Calculated properties

hexagonal boron nitride, interstitial hydrogen, net spin 0 μB at charge +1 and 1 μB at charge 0 by HSE (remark: one charge is never the lowest (negative U)) → trap level E_t − E_v (1+/0) 3.61 eV, trap depth E_c − E_t (1+/0) 1.93 eV
η2-CuAl(001) (Al/Cu-terminated, axes b < c < a) with an adlayer of P atoms, 1.23 nm² cell by rev-vdW-DF2 (remark: not checked against measurements; the surface itself rearranges; lies above a mixture of thinner and denser layers in rev-vdW-DF2) → ΔE_f per adsorbate at 7.3 nm^-2 vs. PH₃(g) and H₂(g), mean -0.76 eV, ΔE_f per adsorbate at 8.1 nm^-2 vs. PH₃(g) and H₂(g), mean -0.67 eV
interstitial N₂ molecule in a-GaZnO with Ga:Zn = 1:1, at a site beside a void where it rests at charge 0 as an N2 molecule, with N bonded to Zn at 2.42 Å, and N bonded to no metal, Fermi level at the conduction band minimum, against N2 gas by HISS (remark: a learned potential made the glass; not checked against measurements; without dispersion; one site in one model) → formation energy in charge state 0 0.86 eV
amorphous Ga-Zn-O with Ga:Zn = 1:5, O atom (bonded to 4 Zn; 3.61 Å from the defect) at interstitial H (charge -1; as a hydroxyl; nearest metals Zn at 2.4 Å, Zn at 2.6 Å, Zn at 2.7 Å, Zn at 2.7 Å and Zn at 2.7 Å) by LAK on r²SCAN geometries (remark: such values missed their lab check; a learned potential made the glass; metals trap two of the electrons, and in HSE06 such forms are almost never as stable as charge +1; includes a lasting rearrangement of the glass) → C_Q(¹⁷O) 1.80 MHz
cubic Au (gold) (space group No. 225), Zn replacing Au at the coherent twin interface with (111) twin plane by r²SCAN (VASP) → zinc Bader net charge at the nearest site to the fault plane 0.7 e, closest zinc–gold contact at the position nearest the plane of the fault 2.875 Å, off-site shift Δr(Zn) at the site closest to the fault 0.00 Å, Bader charge of Zn far from the fault 0.7 e, shortest nearest-neighbour distance d(Zn–Au) at a site remote from the fault 2.870 Å, off-center displacement of Zn far from the fault 0.00 Å
reaction Ir(C2H4)(Cp)* → Ir(Cp)* + C2H4* on Ir(100) by RPBE//rev-vdW-DF2 (remark: an adsorbate's ring lies on the surface, and has nearly left its metal; close to its periodic image, so may depend on the cell's size) → forward activation barrier from the adsorbed reactant 1.36 eV
low quartz (silicon(IV) oxide), sulfur incorporated on the oxygen sublattice adjacent to germanium incorporated on the silicon sublattice, charge +1, spin 1/2, about C1 symmetry, nucleus: S with 1 Si at 2.18 Å and 1 Ge at 2.25 Å, part of the defect and with the most spin by HSE (remark: the isotropic part lacks core polarization) → isotropic ³³S hyperfine constant 23.2 MHz, anisotropic ³³S hyperfine parameter b (A∥ = a + 2b) 83.1 MHz
2H-tungsten(IV) selenide, selenium monovacancy adjacent to nitrogen incorporated on the selenium sublattice, 2H polytype, at the measured lattice, charge +1, C3v symmetry, local vibrational mode: the highest of 2, 2-fold degenerate by RPBE → mode frequency (harmonic) 699 cm^-1
slab model of the antipolar orthorhombic Pbca ZrO₂ (001) surface (free-standing, 6 cation layers), indexed on a 10.1 × 5.3 × 5.1 Å cell, bare, doped with 1 Al for Zr and 1 interstitial H per 53 Å² cell, dopants in the middle layers by r²SCAN+rVV10 (remark: not checked against measurements; includes a lasting rearrangement of the host) → mean Al ECoN 4.9, average bond length around aluminum 1.857 Å, avg. Al partial charge (Bader) 2.51 e, shortest aluminum–hydrogen distance 2.37 Å, mean bond-vector change far from the dopant atoms 0.05 Å
gaseous W(CO)5(PMe3), name: pentacarbonyl(trimethylphosphine)tungsten by G0W0@ωB97X-D3(BJ)//ωB97X-D3(BJ) (remark: not checked against measurements) → binding energy of occupied level 7, counted from the highest, with levels of like energy grouped 14.3 eV, binding energy of occupied level 8, counted from the highest, with levels of like energy grouped 14.7 eV, binding energy of occupied level 9, counted from the highest, with levels of like energy grouped 14.9 eV, binding energy of occupied level 10, counted from the highest, with levels of like energy grouped 15.1 eV, binding energy of occupied level 11, counted from the highest, with levels of like energy grouped 15.2 eV, binding energy of occupied level 12, counted from the highest, with levels of like energy grouped 15.2 eV
a-InGaZnO₄ with 6.9 surface OH sites per nm², band of the Si-O stretch of OH bonded to Ga and Si (one mode per cell) at the reacting site after the step O-SiH2(NHtBu)* + H2O → O-SiH2(OH)* + tBuNH2 (earlier: SiH2(NHtBu)2 binds at O-H and loses NHtBu as tBuNH2), 1.2 nm² cell by rev-vdW-DF2 (remark: not checked against measurements; one small patch, and a learned potential made the glass; the product may have lower forms) → I_IR per cell (E ⊥ surface) 55 km/mol
Si-O bond breaking by OH⁻(aq) in SiO₂ modeled as a SiF₃-OSiH₃ cluster, 4 further explicit waters, etchant at 1 mol/L, associative path by DLPNO-CCSD(T)/CBS//B3LYP-D4 plus ωB97M-V/SMD solvation (remark: this method missed its lab check) → overall free-energy barrier ΔG‡ (25 °C, largest climb from the reactants or any earlier minimum) 77.1 kJ mol⁻¹, base-10 logarithm of the per-bond Eyring rate in s⁻¹ at 25 °C and an etchant concentration of 1 mol L⁻¹ -0.7
zinc blende SiGe (space group No. 216), gold incorporated on the silicon sublattice, an ordered alloy, charge -1, atom: Ge with 3 Si at 2.35 to 2.42 Å and 1 Au at 2.46 Å, 2.5 Å from the defect by PBEsol ΔSCF on r²SCAN geometries (remark: such values missed their lab check; the ground state's spin is unsure; one k-point can split like atoms by about 0.3 eV; less sure, as charge may have moved towards the hole) → Ge 2p XPS chemical shift relative to the defect-free host -0.51 eV
Ru(acac)2 adsorbed on Al-terminated RuAl(100) precovered with 13.6 O per nm², 1.61 nm² cell, acac: acetylacetonate by r²SCAN+rVV10//rev-vdW-DF2 (remark: the same calculation in rev-vdW-DF2 missed its lab check on clean surfaces; the surface itself rearranges; the layer rearranges into a lower form than its reference; an adsorbed state may be short-lived; the layer has a lower arrangement that the search missed; the search may have missed a lower arrangement of the layer; may include a further rebuilding of the surface) → formation energy w.r.t. Ru(s) + CH₄(g) + H₂O(g) + H₂(g) 11.28 eV
F-43m InSb host with carbon incorporated at 3.12% of the indium lattice positions (4.5×10²⁰ cm⁻³), periodic array of neutral dopants, at the undoped r2SCAN+rVV10 lattice by r²SCAN (remark: not checked against measurements) → average linear lattice strain if the cell were allowed to relax -0.581 %, lattice strain Δa/a_0 normalised by the number of dopant atoms per unit volume -12.89 Å3, theoretical change in E_g due only to the lattice strain from the dopants 0.106 eV
diffusion of the pair of substitutional S and a vacancy on Al sites along the coincidence interface of Al3Sc(111) with Ta-terminated WC-type TaN(0001), matched at 1:4 surface cells, rotated by 0°, TaN strained by -1.6% and -1.6% by GGA-PBEsol (remark: the same calculation in r2SCAN missed its lab check; an idealized interface) → migration barrier along [10-1] 1.26 eV, migration barrier along [-12-1] 1.26 eV, lowest-direction migration energy relative to bulk -0.09 eV, migration barrier in the easiest direction minus the bulk's, plus the segregation energy -0.20 eV